PBEsol run on C8Hf6TaW [I4/mmm, no. 139] finished: formation energy = -0.83 eV per atom
HSE06@PBE run on CuPt-ordered AsGa2P, (11-20)-oriented surface, 9.7 Å thick finished: ionization potential = 5.46 eV
PET-MAD-S 1.6 (machine-learned potential) run on AsGa3PSb [Cm, no. 8] finished: formation energy = -0.37 eV per atom
LDA run on Al2Ga2InP5 [Imm2, no. 44], silicon substitutional on aluminum (site 2 of 2), 25% Si substitution finished: calculated widest gap near the Fermi level = 0.890 eV, calculated gap between filled and empty levels = 0.000 eV